First-principles data

crystal, symmetry, case, theory, remark, result
beta-Si₃N₄, -, "substitutional rhenium on the silicon site (Re_Si), charge +2, spin 1/2, about Cs symmetry, nucleus: Si with 4 N at 1.70 to 1.80 Å, 3.09 Å from the atom with the most spin, mean of 2 alike", DD-PBE0 on HSE06 geometries, -, ∫(ρ↑ − ρ↓) dV over the atom's Voronoi cell 0.009 electrons
WSi₂, I4/mmm, substitutional yttrium on the tungsten site (Y_W), PBEsol on r2SCAN geometries, not checked against measurements; may not be converged with the cell's size, "defect formation energy of dissolved Y, chemical potentials fixed by bulk Y and bulk W 2.54 eV"
a single Na adatom on monolayer MoS2, -, -, transition-state theory on r2SCAN+rVV10, this method missed its lab check on barriers; may depend on the cell and k-mesh, adatom hop rate per path along the easy diffusion direction at 25 °C 4.5e+10 s⁻¹; adatom hop rate per path along the easy diffusion direction at 100 °C 1e+11 s⁻¹
zinc blende AlN with Dy on 25% of the cation sites, -, "stress-free, one quasi-random Al36Dy12N48 cell", DFT (r2SCAN), not checked against measurements, unit-cell edge length a 4.589 angstrom